## amorphous ternary oxide containing gallium and zinc in a mole ratio of 5 to 1, O atom (bonded to 3 Ga; 2.43 Å from the defect) at an O vacancy holding two H (charge 0; as two H on metals; the missing O was bonded to 3 Ga; nearest metals Ga at 1.7 Å, Ga at 1.9 Å, Ga at 2.3 Å, Ga at 3.3 Å and Ga at 3.4 Å)
DFT (r2SCAN) results
remark: not checked against measurements; a learned potential made the glass; with the core hole its sign may differ
initial-state O 1s binding-energy shift (relative to its element's mean in the defect-free film): 0.83 eV
initial-state O 1s binding-energy shift (relative to the same atom without the defect): -0.01 eV

## amorphous ternary oxide containing indium and gallium in a mole ratio of 1 to 5, O atom (bonded to 1 In and 2 Ga; 3.13 Å from the defect) at an O vacancy holding two H (charge 0; as two H on metals; the missing O was bonded to 1 In and 2 Ga; nearest metals Ga at 1.6 Å, Ga at 2.1 Å, In at 2.4 Å, Ga at 3.2 Å and Ga at 3.6 Å)
DFT (r2SCAN) results
remark: not checked against measurements; a learned potential made the glass; with the core hole its sign may differ
initial-state O 1s binding-energy shift (relative to its element's mean in the defect-free film): -0.01 eV
initial-state O 1s binding-energy shift (relative to the same atom without the defect): -0.09 eV